tetragonal ordered CuIn0.5Ga0.5Te2 (I-4), V_Cu / a hydrogen-like model (on r2SCAN+rVV10's band mass) (remark: a hydrogen-like estimate) / defect's acceptor level by HSE06, above the valence-band top: 0.03 eV / defect's deepest level by HSE06, from the nearer band edge: 0.03 eV
(201)-oriented tetragonal Ti2ReB2 surface (P4/mbm) / the study of a molecule's splitting in DFT (r2SCAN, on a path from the gas that only a learned potential relaxed) (remark: on (201)) / barrier to splitting gaseous H2 in r2SCAN: 0 eV
rhombohedral Pb4Bi2S7 (R-3m) / r2SCAN+rVV10 / bulk modulus: 45 GPa
(011)-oriented orthorhombic AgBi3 surface (Imm2) / r2SCAN+rVV10 / surface energy: 0.45 J/m2
(113)-oriented orthorhombic SrNdNi2Ge4 surface (Amm2), spin-restricted / r²SCAN / surface energy: 1.03 J/m2
(101)-oriented MnP-type platinum silicide surface / RPBE / adsorption energy of H by RPBE: -0.26 eV
RbPd3O6 (C2/m) / r²SCAN / computed least direct gap: 0.66 eV
Cs3MgF5 (P4/mmm) / r²SCAN / mean surface energy of the equilibrium shape: 0.20 J/m² / share of the equilibrium shape on its main form of face: 56 % / flatness of the equilibrium shape: 2.36 / elongation of the equilibrium shape: 1 / sphericity of the equilibrium shape: 0.76 / formation energy of a 5 nm particle: -3.186 eV per atom
orthorhombic CeRhZn2 (Cmcm) / r²SCAN / bulk modulus: 90 GPa
(33-1)-oriented monoclinic ZnBe2Te3 surface (Cc) / r2SCAN+rVV10 / surface energy: 0.52 J/m2
ScZr4N4 (I4/m), neutral N vacancy, N-rich / r²SCAN / defect formation energy: 3.93 eV
NaTa3O8 (C2/c) / DD-r2SCANH with spin-orbit coupling / computed band gap: 5.78 eV
rhombohedral Nb6Cr7 (R-3m) / PBEsol / shear modulus: 59 GPa / Young's modulus: 163 GPa
(112)-oriented tetragonal ScZr2Sb surface (P4_2/mmc) / r²SCAN / work function: 3.41 eV
(001)-oriented monoclinic Rh5Pt2 surface (C2/m) / r²SCAN / work function: 4.70 eV
Zr2NbB6 (P6/mmm), (10-12) surface / r²SCAN / surface energy: 2.99 J/m2
α-gallia / B3LYP / computed band gap: 4.62 eV; vs expt.: band gap 5.1 eV (α, corundum)
MoPt2-type VPt2 / r²SCAN / mean energy of a set of vacancies: 1.89 eV
triclinic In8Tc(PF6)7F6 (P-1) / HSEsol / energy of formation: -2.54 eV/atom
FeRhSb6 (C2/m) / r²SCAN / elongation of the equilibrium shape: 1.01 / flatness of the equilibrium shape: 1.004 / share of the equilibrium shape on its main form of face: 14 % / mean surface energy of the equilibrium shape: 0.86 J/m² / formation energy of a 5 nm particle: -0.028 eV per atom / sphericity of the equilibrium shape: 0.95
(100)-oriented monoclinic SrPd2Bi2 surface (P2_1/m) / r²SCAN (remark: on (100), with the saddle 0.68 eV below the gas) / barrier to splitting gaseous H2S in r2SCAN: 0.00 eV
hexagonal Sr4Mg3Al5 (P6_3/mmc) / r2SCAN+rVV10 / volume: 26.0 Å³/atom
orthorhombic Sr3MgZn7 (Cmcm) / r²SCAN / bulk modulus: 37 GPa
half-Heusler ZrCoBi / r2SCAN+rVV10 / net moment: 0.00 μB/atom